- MnV(PO4)2(OH)2 (space group P-1): r²SCAN+U conduction-band effective mass 1.70 m₀
- BaLaCuTeS2 (space group Cmcm): r²SCAN+rVV10 conduction-band effective mass 0.73 m₀
- CuAuSeS3 (space group P2_1/m): r2SCAN conduction-band effective mass 0.60 m₀
- Sr3Fe3TaSi2O14 (space group P321): r²SCAN+U conduction-band effective mass 13.00 m₀
- Cs2VPoSe2 (space group C2/m): r²SCAN+rVV10 conduction-band effective mass 3.00 m₀
- Tl3IBr2 (space group Immm): r²SCAN+rVV10 conduction-band effective mass 0.33 m₀
- SrCaSn (space group P-62m): r2SCAN conduction-band effective mass 0.10 m₀
- CaZrSiO5 (space group C2/c): r2SCAN conduction-band effective mass 1.20 m₀
- MgFe2PdO6 (space group R3): r²SCAN+U conduction-band effective mass 3.60 m₀
- Nb2Ru2SbAs (space group Pm): r2SCAN conduction-band effective mass 0.32 m₀
- CrZrVO6 (space group P4_2nm): r²SCAN+U conduction-band effective mass 1.70 m₀
- C9H15N5O3 (space group P-1): r²SCAN+rVV10 conduction-band effective mass 5.30 m₀